Computed values

H abstraction from adsorbed SiHOC(CH3)(CHC(CH3)(O)), giving SiOC(CH3)(CHC(CH3)(O))* + H*, on Ru(10-11); RPBE//rev-vdW-DF2 (remark: the saddle is mainly another motion than the bond's breaking); activation energy from the adsorbed reactant 0.03 eV